Simulation summary

Calculations on off-center H on the Nb site in cubic Nb (space group Im-3m) with RPBE (remark: not checked against measurements) yield a formation energy relative to the most stable H site of 2.35 eV. With r²SCAN, we obtain for off-center H on the Si site in cubic NiSi2 (space group Fm-3m) (remark: not checked against measurements; the real crystal may never be dilute in its defects) a formation energy relative to the most stable H site in the extreme Ni-rich limit, where a native defect has zero formation energy of 0.00 eV, a formation energy relative to the most stable H site in the extreme Si-rich limit, where a native defect has zero formation energy of 0.44 eV and a formation energy relative to the most stable H site, at the midpoint of the chemical potential range of 0.00 eV. With RPBE, we obtain for off-center H on the Al site in tetragonal ZrAl3 (space group I4/mmm) (Al site (4c) in the ZrAl3-type structure) (remark: not checked against measurements) a formation energy relative to the most stable H site in the extreme Al-rich limit, where a native defect has zero formation energy of 1.58 eV, a formation energy relative to the most stable H site in the extreme Zr-rich limit, where a native defect has zero formation energy of 0.69 eV and a formation energy relative to the most stable H site, at the midpoint of the chemical potential range of 1.09 eV.